Calculated properties

| crystal | symmetry | system | functional | remark | result |
|---|---|---|---|---|---|
| gaseous AlCl(NH2)2 | - | name: diamidochloroaluminium | binary-encounter-Bethe (BEB) theory on G0W0 levels//ωB97X-D3(BJ) | not checked against measurements | total electron-impact ionization cross section at 70 eV 11.8 Å²; total electron-impact ionization cross section at 100 eV 11.3 Å²; total electron-impact ionization cross section at 200 eV 8.84 Å²; total electron-impact ionization cross section at 500 eV 5.11 Å²; total electron-impact ionization cross section at 1000 eV 3.08 Å² |
| MoC (molybdenum monocarbide) | #187 | Bi diffusion by exchange with a vacancy, substitutional on the C site, paired with V_C | PBEsol on r2SCAN geometries | the same calculation in r2SCAN missed its lab check | activation energy of diffusion at a fixed vacancy concentration 3.26 eV |
| amorphous In-Ga oxide (In:Ga = 3:1) | - | O atom (bonded to 3 In and 1 Ga; 2.86 Å from the defect) at an O vacancy (charge 0; the missing O was bonded to 4 In; nearest metals In at 1.7 Å, In at 2.3 Å, In at 2.6 Å, In at 2.7 Å and Ga at 2.9 Å) | DFT (r2SCAN) | not checked against measurements; a learned potential made the glass; it may ionize in a larger cell; with the core hole its sign may differ | initial-state O 1s binding-energy shift (relative to its element's mean in the defect-free film) 0.14 eV; initial-state O 1s binding-energy shift (relative to the same atom without the defect) -0.24 eV |
| α-cristobalite SiO2(101) with 4.9 single silanols per nm² | - | band of the torsion of OH bonded to Si (mixed with the bend of OH bonded to Hf; the lower in wavenumber of 2 such; one mode per cell) at the reacting site before the step O-Hf(C5H5)(OH)2* + H2O → O-Hf(OH)3* + CpH (earlier: HfCp(NMe2)3 binds at O-H and loses NMe2 as HNMe2, then H2O replaces the grafted group's NMe2 with OH, releasing HNMe2 (twice)), 1.6 nm² cell | r2SCAN+rVV10 | not checked against measurements; less sure, as it couples to atoms that were held | infrared intensity (per cell, field normal to the surface) 15 km/mol |
| CH2CH2I on the (111) surface of rhodium precovered with 3.0 CH2CHCH2 species per nm² | - | cell cross-section 1.01 nm^2 | RPBE//rev-vdW-DF2 | the same calculation in rev-vdW-DF2 missed its lab check on clean surfaces; the layer rearranges into a higher form than its reference, and a lower one may exist; an adsorbed state may be short-lived | formation energy (against CH4(g), HI(g) and H2(g)) 3.16 eV |
| CCHCHCC on Si-terminated Mo5Si3(110) | - | - | RPBE//rev-vdW-DF2 | the same calculation in rev-vdW-DF2 missed its lab check | formation energy (against CH4(g) and H2(g)) 8.22 eV |
| amorphous In-Zn oxide (In:Zn = 5:1) | - | O atom (bonded to 4 In; 3.11 Å from the defect) at interstitial H (charge +1; as a hydroxyl; nearest metals Zn at 2.4 Å, In at 2.6 Å, Zn at 2.7 Å, In at 2.7 Å and In at 2.8 Å) | DFT (r2SCAN) | not checked against measurements; a learned potential made the glass; without the cell's charged background, about 0.2 eV higher per unit of positive charge; with the core hole its sign may differ | initial-state O 1s binding-energy shift (relative to its element's mean in the defect-free film) 0.33 eV; initial-state O 1s binding-energy shift (relative to the same atom without the defect) 0.03 eV |
| V2AlC | P63/mmc | Mg migration by the vacancy mechanism, on Al's site, paired with a vacancy of Al | DFT (r2SCAN) | not checked against measurements | solute-vacancy binding energy (positive if they attract) -0.05 eV |
| amorphous InGaZnO_x (In/Ga/Zn molar ratio 1/2/1) | - | Zn atom (bonded to 4 O; 3.29 Å from the defect) at interstitial H (charge +1; as a hydroxyl; nearest metals Ga at 2.5 Å, In at 2.7 Å, In at 3.0 Å, Zn at 3.0 Å and Ga at 3.1 Å) | DFT (r2SCAN) | not checked against measurements; a learned potential made the glass; without the cell's charged background, about 0.2 eV higher per unit of positive charge; with the core hole its sign may differ | initial-state Zn 1s binding-energy shift (relative to its element's mean in the defect-free film) 0.23 eV; initial-state Zn 1s binding-energy shift (relative to the same atom without the defect) 0.23 eV |
| Co(acac)2(g) + NH2(g) → Co(CH3C(O)CHC(CH2)O)(acac)(g) + NH3(g) | - | acac: acetylacetonate | transition-state theory with Eckart tunneling on PW6B95-D3(BJ)//ωB97X-D3(BJ) | not checked against measurements | log10 of the rate constant in cm³ molecule⁻¹ s⁻¹ (100 °C, high-pressure limit) -15.0; log10 of the rate constant in cm³ molecule⁻¹ s⁻¹ (200 °C, high-pressure limit) -14.7; log10 of the rate constant in cm³ molecule⁻¹ s⁻¹ (300 °C, high-pressure limit) -14.4; log10 of the rate constant in cm³ molecule⁻¹ s⁻¹ (400 °C, high-pressure limit) -14.1 |
| a bilayer of GaSe-type Ga2SSe (S-Ga-Ga-Se from the bottom) on GaSe-type Ga2SSe (Se-Ga-Ga-S from the bottom) midway between AbbA BccB and AbbA CaaC stacking | - | sites lettered from the bottom, anions in capitals | DFT (LDA) | not checked against measurements | energy relative to AbbA BccB stacking 15.75 meV per unit cell; interlayer spacing between the facing atomic planes 3.123 Å |
| monoclinic hafnium oxide | #14 | complex formed by S incorporated on the O sublattice and Al incorporated on the Hf sublattice, charge 0, spin 1/2, on the O site with 3 Hf at a mean 2.08 Å, about C1 symmetry, nucleus: Hf with 7 O at 2.08 to 2.24 Å and 1 S at 3.02 Å, 3.02 Å from the atom with the most spin | hybrid DFT (HSE06) | this charge is never the stable one | net spin on the atom (in its Voronoi cell) -0.008 electrons; net p spin on the atom (in its PAW sphere) -0.001 electrons; net d spin on the atom (in its PAW sphere) -0.008 electrons |
| Ti-site-substituted PbTiO3 in the perovskite structure (1 Zr per 8 f.u.) | - | P4mm phase, no external stress, a ≤ b ≤ c in pseudocubic notation | r2SCAN+rVV10 | not checked against measurements; functionals give different forms of the perovskite cell; includes local shifts around the defects | mean polar displacement of Ti along a 0.000 Å; mean polar displacement of Ti along b 0.000 Å; mean polar displacement of Ti along c 0.342 Å |
| V–O bond cleavage in VO(OH)2-OVO(OH)2 (a cluster model of V2O5) by HF in aqueous solution | - | with 3 extra explicit water molecules and 1 M etchant, route where the new group first attaches to the metal | ωB97M-V/SMD//B3LYP-D4 | this method missed its lab check; the metal has fewer neighbors than in many solids, so may react far more easily than its film; the metal may hold too few waters; ωB97M-V's barriers on metals are below measured ones; forms with a further bridge, which can be much lower, were left out | gas-phase electronic part of the Gibbs energy barrier at 25 °C 7.1 kJ/mol; continuum solvation part of the Gibbs energy barrier at 25 °C -35.7 kJ/mol; zero-point part of the Gibbs energy barrier at 25 °C 15.4 kJ/mol; thermal enthalpy part of the Gibbs energy barrier at 25 °C -2.3 kJ/mol; entropic (-TΔS) part of the Gibbs energy barrier at 25 °C 59.2 kJ/mol |
| Mo(110) (clean surface) | - | C atom (bonded to H and 2 C, and to Mo of the surface; C-C 1.48 to 1.50 Å, C-surface Mo 2.15 Å) of intact adsorbed Mo(C6H6)2, θ = 0.89 nm⁻² | PBEsol ΔSCF on r2SCAN+rVV10 geometries | not checked against measurements; partly dissociated, with a bond stretched by over 18% | core-level C 1s binding-energy shift (relative to C bonded to H, 2 C and Mo in gaseous Mo(C6H6)2, after adding the adsorbate-free surface's work function) -1.64 eV |
| clean β-Ga2O3(010) slab | - | O atom (bonded to H and C, and to Ga of the surface; donating an H bond to O) of intact adsorbed MeOH, θ = 0.73 nm⁻² | HSE06 ΔSCF on r2SCAN+rVV10 geometries | not checked against measurements; the surface is metastable, as it has a lower form | core-level O 1s binding-energy shift (relative to O bonded to H and C in gaseous MeOH) -0.09 eV |